Crystal & System & Functional & Remark & E$_{removal}$ (easiest site found, any ligands from the surface) [eV] \\
\hline
initially bare Cu(111), after adsorbing 13.7 Cl per nm² & removal of one surface atom as Cu(g), 0.66 nm² cell & RPBE//r2SCAN+rVV10 & not checked against measurements; a rebuilt layer, which a real surface needn't reach; an upper bound & 4.11 \\
Si(111), with one H on each top Si atom, after adsorbing 3.5 HF per nm² & removal of one surface atom as SiF2(g), 1.15 nm² cell & RPBE//r2SCAN+rVV10 & not checked against measurements; a rebuilt layer, which a real surface needn't reach; an upper bound & 1.63 \\
Si0.5Ge0.5(100)-(2×1), with one Cl on each dimer atom, after adsorbing 1.6 O per nm² & removal of one surface atom as SiCl(g), 1.23 nm² cell & r2SCAN+rVV10 & not checked against measurements; a rebuilt layer, which a real surface needn't reach; an upper bound; one random arrangement of the alloy & 7.35 \\
HF-adsorbed rutile TiO$_2$(110) (surface density 3.5 HF nm⁻², no preadsorbed species) & removal of one surface atom as TiF4(g), 1.15 nm² cell & RPBE//r2SCAN+rVV10 & not checked against measurements; a rebuilt layer, which a real surface needn't reach; an upper bound; sensitive to the slab's thickness & 1.80 \\
Al(110) + 26.7 O/nm² (adsorbed on the bare surface) & removal of one surface atom as Al(g), 0.90 nm² cell & RPBE//r2SCAN+rVV10 & not checked against measurements; a rebuilt layer, which a real surface needn't reach; an upper bound & 4.86 \\
NH$_2$/NH$_3$-terminated AlN(0001) (3:1, one ligand on every top Al) after HF adsorption at 8.0 nm⁻² & removal of one surface atom as AlF3(g), 1.00 nm² cell & r2SCAN+rVV10 & not checked against measurements; an upper bound; the polar slab has an unscreened field & 7.36 \\
initially bare Mo(100), after adsorbing 10.1 Cl per nm² & removal of one surface atom as Mo(g), 0.79 nm² cell & RPBE//r2SCAN+rVV10 & not checked against measurements; an upper bound; r2SCAN+rVV10's magnetism here may be an artefact & 6.28 \\
rearranged form of fluorinated wurtzite ZnO(10-10), with F, after adsorbing 6.0 HF per nm² & removal of one surface atom as H2O(g), 1.34 nm² cell & rev-vdW-DF2//r2SCAN+rVV10 & not checked against measurements; a rebuilt layer, which a real surface needn't reach; an upper bound & 2.04 \\